Calculations on CaSn2S4 [Cmmm] with r2SCAN+rVV10, from the optical spectrum yield a plasma frequency of the conduction electrons of 4.39 eV.
Calculations on RbNaMgSb [P4/nmm] with r2SCAN yield an average volume per atom of 41.4 Å³/atom.
With r2SCAN+rVV10, we obtain for MoB2S4 [R-3m, rhombohedral] a ρ of 3.75 g cm⁻³, an energy relative to competing phases of 13 meV atom⁻¹ and a cohesive energy of the solid of 5.11 eV/atom.
Calculations on Nd6YGa [P4/mmm, tetragonal] with r2SCAN yield a bulk modulus of 36 GPa.
Calculations on Ba4PdSb2 [I-42d, tetragonal] with r2SCAN+rVV10 yield a magnetic moment of 0.00 μB/atom.
Calculations on AgScP2Se6 [P-31c] with an independent-particle absorption spectrum (r2SCAN+rVV10, shifted to HSE06's gap) (remark: by direct transitions alone, 0.11 eV above the indirect gap) yield a photon energy at which the absorption coefficient reaches 1 μm⁻¹ of 2.49 eV.
Calculations on Cu4B9Se9 [P-1] with r2SCAN yield an average volume per atom of 19.6 Å³/atom.
With r2SCAN+rVV10, from the optical spectrum, we obtain for Na2PdSn [F-43m, cubic] a plasma frequency of the conduction electrons of 5.99 eV.
Calculations on La3Au3Bi4 [I-43d, cubic] with HSE06 yield a calculated smallest valence-to-conduction band separation at the same k-point of 0.80 eV.
Calculations on BeIrSbTe2 [Pca21, orthorhombic] with r2SCAN+rVV10 yield a formation energy per atom of -0.40 eV/atom.
With r2SCAN+rVV10, we obtain for TmTh2Pt2AgSn3 [P3m1, trigonal] an average volume per atom of 25.3 Å³/atom.
With r2SCAN, we obtain for Zr3N2 [R-3c] a phonon-limited resistivity along the most conductive direction at 300 K of 30.88 micro-ohm cm.
Calculations on YSiS3 [R-3, rhombohedral] with r2SCAN with independent particles and HSE06's gap, at long wavelengths yield an IPA birefringence Δn(0) in the static limit of 0.227 and a long-wavelength refractive index (IPA) of 2.31.
Calculations on Cs2AgNiO4 [Amm2, orthorhombic] with r2SCAN+U yield a ρ of 4.44 g cm⁻³ and an energy relative to competing phases of 21 meV atom⁻¹.
Calculations on FePd2Be15 [P3m1, trigonal] with PBEsol yield a bulk modulus of 153 GPa.
Calculations on AlF3 [Fd-3m] (temperature: 300) with r2SCAN yield a κL along the highest-κ direction at 300 K (r2SCAN, BTE) of 13.97 W/(m·K), a lattice contribution to the thermal conductivity at 300 K (directional average, single isotope per element, r2SCAN + BTE) of 13.97 W/(m·K), a four-phonon contribution to the total scattering rate of heat-carrying phonons at 300 K (BTE, r2SCAN) of 4.2 %, a mean free path above which phonons carry half of the heat at 300 K (Boltzmann transport, r²SCAN) of 52.9 nm, a κph,a (300 K, r2SCAN BTE) of 13.97 W/(m·K) and a b-axis κl at T = 300 K obtained by solving the BTE with the r²SCAN functional of 13.97 W/(m·K). As measured, AlF3 (phase not stated) has a thermal conductivity of 0.31 W/(m K) (cross-plane, 0.194-0.544 um film on sapphire).
Calculations on Mg2GeO4 [Imma, orthorhombic] with HSE06 yield a calculated energy band gap of 4.93 eV. Experiment gives Mg2GeO4 (spinel, Fd-3m) an optical gap of 5.1 eV (film, spectroscopic ellipsometry).
Calculations on the (101) Pt2TiO6 surface [P2/m, monoclinic] with r2SCAN yield a valence band maximum below the vacuum level of 6.91 eV.
Calculations on Na2NiTiO4 [P2/c, monoclinic] with r2SCAN+U yield a lowest optical phonon frequency ω_opt(Γ) of 147 cm-1.
Calculations on ScHfAl [P63/mmc, hexagonal] with r2SCAN yield a magnetic moment of 0.45 μB/atom.
Calculations on V3B8 [C2/m, monoclinic] with r2SCAN yield an average volume per atom of 7.8 Å³/atom.
Calculations on Cu2ZnSiTe3S [Cm] with HSE06 yield a calculated smallest valence-to-conduction band separation at the same k-point of 1.31 eV, a calculated SOC-corrected band gap of 1.10 eV, a ρ of 5.38 g cm⁻³ and an energy relative to competing phases of 34 meV atom⁻¹.
Calculations on Y2H3F [Pn-3m] with r2SCAN, from the optical spectrum yield a plasma frequency of the conduction electrons of 3.75 eV.
Calculations on the (001) HfCl surface [P4/nmm, tetragonal] with r2SCAN+D4 yield a work function of 4.19 eV.
With rev-vdW-DF2, we obtain for Zr2SiAsSe2 [P-4m2, tetragonal] a ρ of 6.47 g cm⁻³, an energy relative to competing phases of 36 meV atom⁻¹ and a DOS(EF) of 0.31 per eV per atom.
With r2SCAN, we obtain for Cu3GaSe4 [Pmn21, orthorhombic] a bulk modulus of 72 GPa.
Calculations on the (112) Mg4Pt3H4 surface [I4/mmm, tetragonal] with r2SCAN yield a surface energy γ of 0.97 J/m^2.
Calculations on NaGe2Br5 [C2, monoclinic] with DD-RSH-CAM with spin-orbit coupling yield a calculated DD-RSH-CAM direct–fundamental gap difference Eg,dir − Eg of 0.13 eV.
Calculations on GeIrS2 [P-1] with a learned potential, on a structure that the potential relaxed and DFT didn't yield an equilibrium volume V0 from ML force field relaxation only (no DFT relaxation) of 17.79 Å³/atom, an energy of formation ΔEf from a machine-learned interatomic potential at the geometry optimized with that potential rather than DFT of -0.394 eV/atom and an energy relative to competing phases from a machine-learning potential, on a geometry optimized with the potential but not with DFT of 145 meV atom⁻¹.
Calculations on TlAgGeTe3 [Cc, monoclinic] with r2SCAN yield a formation energy per atom of -0.11 eV/atom.
With r2SCAN, from the optical spectrum, we obtain for SrLa2B15H2 [I4/mmm, tetragonal] a plasma frequency of the conduction electrons of 3.90 eV.
With Boltzmann equation in PET-MAD, on a structure that the potential relaxed and DFT didn't, we obtain for SrCu6O4 [Pban, orthorhombic] (temperature: 300) an average lattice thermal conductivity at 300 K from the Boltzmann transport equation with a machine-learned potential of 1.75 W/(m·K), a lattice thermal conductivity (LTC) along the highest-LTC direction, MLFF-based BTE, 300 K of 2.22 W/(m·K), a lattice thermal conductivity along the least conductive direction at 300 K (BTE, machine-learned potential) of 1.31 W/(m·K), a max/min LTC anisotropy at 300 K (MLIP-BTE) of 1.69, an orientation-averaged phonon thermal conductivity at 300 K excluding phonon-isotope scattering (BTE with MLIP force constants) of 1.76 W/(m·K) and an average fractional linewidth Γ/ω at T = 300 K from the phonon BTE with an ML potential of 2.93 %.